Calculated properties

With r2SCAN+rVV10, we obtain for ZnPt3O8 (R-3m) a wavelength at the reflectance minimum of 630 nm and a reflectance at the dip minimum of 18 %.
With r2SCAN, we obtain for Ti8Zn2C3N3 (P-3m1) a wavelength at the reflectance minimum of 510 nm and a reflectance at the dip minimum of 45 %.